First-principles data

Compound  Space group  Case  Functional  Remark  Result
CoMo  Pm-3m  -  MACE-MPA-0 (machine-learned potential)  not the ground state  elastic stiffness c11 131.8 GPa; elastic stiffness c12 272.3 GPa; elastic stiffness c44 80.71 GPa
MgSiS3  -  sheet  PBE  -  mean distance to the closest neighbouring atom 2.376 Å; separation of the outermost nuclei along the surface normal 6.072 Å; lattice parameter a 3.467 Å; mean first-shell distance at the S site 2.530 Å
Ru2Cl5Br  Amm2  under biaxial strain of -3% in the (001) plane  PBE+D3(BJ)  -  volume per atom 22.1 Å^3/atom
SrPbTa2O6  Fm-3m  -  SevenNet-l3i5 (machine-learned potential)  -  formation energy per atom -2.47 eV/atom
Ge2STe  Cm  under biaxial strain of -2.25% in the (100) plane  GW (G0W0@PBE)  -  theoretical bandgap energy 0.18 eV
PbBeS2  I4/mcm  -  r2SCAN  -  formation energy per atom -0.71 eV/atom
WMoS2Se2  -  two-dimensional crystal, biaxially strained in plane by +3.2%  PET-OMAD-S (machine-learned potential)  -  strain energy 29.01 meV atom⁻¹; mean in-plane stress (σxx + σyy)/2 (negative in compression) 4.561 N/m
NiAuSn8  C222  -  MACE-MPA-0 (machine-learned potential)  -  volume per atom 24.7 Å^3/atom
Sn2S3Se  P3m1  at 1 GPa  GW (G0W0@PBE)  -  theoretical bandgap energy 1.15 eV
MnFeTiO5  Cm  -  r2SCAN  -  theoretical bandgap energy 0.39 eV
MgAl2  Cmmm  -  PET-OMat-S (machine-learned potential)  -  volume per atom 18.3 Å^3/atom
Ga2PSb  P-4m2  +2% biaxial strain in the (001) plane  PBE+D3(BJ)  -  volume per atom 25.0 Å^3/atom
ScMn4Al8  I4/mmm  -  r2SCAN  -  density of states within about 0.4 eV of the Fermi energy 0.545 states/eV per atom
LaYBr3Cl3  P-6  +2.25% biaxial strain parallel to (0001), zero out-of-plane strain  PBE  -  mean distance to the closest neighbouring atom 2.942 Å; shortest La–neighbor distance in the first coordination shell 3.048 Å; longest La–neighbour distance in the first coordination sphere 3.205 Å
NbZr2N3  P-3m1  -  PBE  -  density of states within about 0.2 eV of the Fermi energy 0.385 states/eV per atom
Ca2In2O5  I4/mmm  -  PBEsol  -  frequency of the lowest Γ-point optical mode (negative values denote imaginary frequencies) -287.8 1/cm